CaNiN₂ [P4/mmm] was studied in r²SCAN, where its E_f equals -0.4 eV per atom.
CsHgBr3 [R-3c] was studied in r²SCAN+rVV10, where its E_f equals -1.2 eV per atom.
Al₂CO [I4̄2d] was studied in r²SCAN, where its E_f equals -1.4 eV per atom.
Within r²SCAN+U, Cu₂NiO₃ [Cmmm] is found to have an E_f of -0.7 eV per atom.
Within r²SCAN, Au₂Ga₂SiO₄ [P1̄] (without spin polarization) is found to have an E_f of -1.7 eV per atom.
Within r²SCAN, CoGaGe₂ [I4/mmm] is found to have an E_f of 0.0 eV per atom.
Within r²SCAN+rVV10, GeW₂S₆ [P2₁/c] is found to have an E_f of -0.7 eV per atom.
CuGe₂O₅ [I4/mcm] was studied in r²SCAN, where its E_f equals -1.4 eV per atom.
Within r²SCAN, SrCu2Sn2Bi4 [P21/m] is found to have an E_f of -0.1 eV per atom.
Within r²SCAN+U, Lu2NiO5 [C2/m] is found to have an E_f of -2.5 eV per atom.
Within r²SCAN+rVV10, Hf(CO₃)₂ [P2₁/c] is found to have an E_f of -2.2 eV per atom.
K₂PtAs₂ [Cmcm] was studied in r²SCAN, where its E_f equals -0.6 eV per atom.
TeO2 [P-421m] was studied in r²SCAN+D4, where its E_f equals -1.1 eV per atom. Experimentally, TeO2 (P41212) has a formation enthalpy of -77.3 kcal/mol (298 K).
Within r²SCAN, Al₇B₁₆ [P6/mmm] (without spin polarization) is found to have an E_f of -0.1 eV per atom.
Ge₂C [Cmmm] was studied in r²SCAN, where its E_f equals 0.1 eV per atom.
GaSnTaO₆ [P1̄] was studied in r²SCAN+rVV10, where its E_f equals -2.5 eV per atom.